PW6B95-D3(BJ)//ωB97X-D3(BJ) run on the gas-phase protolysis BCl3 + H2O2 → BCl2OOH + HCl (remark: the same calculation in ωB97M-V missed its lab check on activation energies) finished: activation enthalpy ΔH‡ at 298 K for the singlet pathway from isolated reactants = 50.8 kJ mol⁻¹
CCSD(T)//ωB97X-D3(BJ) run on protonolysis reaction In(CH3)3(g) + N2H4(g) → In(NH2NH)(CH3)2(g) + CH4(g) (remark: the same calculation in ωB97M-V missed its lab check on activation energies; its basis overbinds saddles with such heavy atoms, so the barrier is probably too low) finished: activation enthalpy ΔH‡ at 298 K for the singlet pathway from isolated reactants = 61.8 kJ mol⁻¹
ωB97M-V//PBE0-D3(BJ) run on gas-phase reaction ZnCl(OEt) → ZnHCl + MeCHO (remark: not checked against measurements) finished: one-step activation enthalpy at 298 K = 140.7 kJ mol⁻¹, Gibbs free energy of activation at 298 K and 1 bar (one step) = 143 kJ mol⁻¹, Gibbs free energy of activation at 500 K and 1 bar (one step) = 144 kJ mol⁻¹, Gibbs free energy of activation at 700 K and 1 bar (one step) = 145 kJ mol⁻¹
r²SCAN-D4//PBE0-D3(BJ) run on gas-phase reaction ZnMe(NHEt) → ZnMe(NH2) + C2H4 (remark: not checked against measurements) finished: one-step activation enthalpy at 298 K = 249.1 kJ mol⁻¹
ωB97M-V//ωB97X-D3(BJ) run on the gas-phase reaction RuCp2 + SiH(NH2)3 → RuHCp + Si(NH2)3(cyclo[CHCHCHCHCH]), second reactant: a molecular model of a hydride on nitride; surface modeled: silicon nitride (remark: not checked against measurements; the saddle lies below the separated products; another of the model's groups binds in the highest saddle, which may lie too low) finished: activation enthalpy ΔH‡ at 298 K for the singlet pathway from isolated reactants = 214.3 kJ mol⁻¹
r²SCAN-D4//PBE0-D3(BJ) run on gas-phase reaction Cu(dmap)2 + H2O → Cu(OH)(dmap) + Hdmap, dmap: 1-dimethylamino-2-propoxo (remark: not checked against measurements; the saddle lies below the separated products; the barrier from the reactants' complex may be much higher) finished: single-step enthalpy barrier at 298 K from separated reactants = -1.8 kJ mol⁻¹
PBE0-D3(BJ) run on gas-phase reaction Si(iBu)4 → SiH(iBu)3 + Me2C=CH2 (remark: not checked against measurements) finished: one-step activation enthalpy at 298 K = 323.4 kJ mol⁻¹, entropy of activation at 298 K and 1 bar (one step) = 6 J/(mol K)
r²SCAN-D4//ωB97X-D3(BJ) run on gas-phase oxidative addition Ir(MeCp) + NH3 → IrH(MeCp)(NH2) (remark: the same calculation in ωB97M-V missed its lab check on activation energies; strong spin-orbit coupling is left out) finished: activation enthalpy ΔH‡ at 298 K for the singlet pathway from isolated reactants = -86.3 kJ mol⁻¹